Simulation summary

| Compound | System | Functional | Remark | Computed majority-channel Sn s gap-level centroid, E − E_VBM [eV] | Computed lower band edge of the majority-spin Sn s defect band within the gap, above E_V [eV] | Computed top of the majority-spin-channel Sn s defect band in the gap, referenced to the VBM [eV] | Filling of the majority-spin Sn s level in the gap [%] | Percentage of the majority-spin Sn s in-gap level residing on the Sn atom [%] |
|---|---|---|---|---|---|---|---|---|
| AlN (P63mc) at a doping level of 1.3×10²¹ cm⁻³ (2.78% substitution of Al by Sn) | neutral dopants in a periodic supercell, undoped r2SCAN lattice parameters, without SOC | TASK on r2SCAN geometries | not checked against measurements | 3.97 | 3.82 | 4.04 | 100 | 31 |
| Sn-doped InAlP2 (P-4m2, 1.4×10²¹ cm⁻³, 12.5% of Al sites substituted) | ordered alloy supercell, periodic charge-neutral doping, pristine r2SCAN lattice constants, SOC not included | LAK on r2SCAN geometries | not checked against measurements | 2.05 | 1.84 | 2.16 | 99 | 30 |